Crystal & System & Method & Remark & Core-level Ru 3d5/2 binding energy (from the Fermi level, calibrated to one measured line) [eV] & Core-level Ru 3d5/2 binding-energy shift (relative to the substrate's own line) [eV] & Initial-state part of the Ru 3d5/2 shift (relative to the substrate's own line) [eV] & Final-state (screening) part of the Ru 3d5/2 shift (relative to the substrate's own line) [eV] \\
\hline
clean Ru(0001) & surface Ru atom (bonded to H and 9 Ru, and to Si of the adsorbate; 0.1 Å above the adsorbate-free surface's top heavy atom; one of 3 alike) beside reacted SiH3(NMe2) (split into C2H6NSi (on Ru) and 3 × H (on Ru)), areal coverage of 0.99 per square nanometer & r²SCAN ΔSCF on r²SCAN+rVV10 geometries & its lab check passed, but had no case like this; other products may be lower & 279.61 & -0.38 & -0.39 & 0.01 \\